- MoGeSi [I4mm, tetragonal]: PBE lattice parameter along the a axis 3.278 Å, lattice parameter c 8.088 Å
- Cu3Ni3SeS5 [P3m1, trigonal]: r2SCAN electronic density of states near the Fermi level (within about 0.4 eV) 0.522 states/eV per atom, mixing energy relative to CuNiS2 and CuNiSe2 in the P3m1 structure 14.02 meV per atom